Within PET-OMat-S (machine-learned potential), FePd2Au (P4/mmm) (remark: without LO-TO splitting) is found to have a maximum zone-center phonon frequency (no LO-TO splitting) of 236 cm⁻¹.

Within PET-OMAD-S (machine-learned potential), RhMg2Sr (#63) (remark: without LO-TO splitting) is found to have a maximum zone-center phonon frequency (no LO-TO splitting) of 274 cm⁻¹.